Computed values

## Hf-O bond-breaking reaction in wet etching of Hf silicate by aqueous HF (cluster model HfF$_{3}$-OSi(OH)$_{3}$), with 3 extra explicit water molecules and 1 M etchant, route where the new group first attaches to the metal
ωB97M-V/C-PCM//B3LYP-D4 results
remark: this method missed its lab check; the change with temperature is unreliable; the metal has fewer neighbors than in many solids, so may react far more easily than its film; the metal may hold too few waters; ωB97M-V's barriers on metals are below measured ones; forms with a further bridge, which can be much lower, were left out
log10(k$_{Eyring}$/s⁻¹) per bond at 80 °C with 1 mol/L etchant: 8.2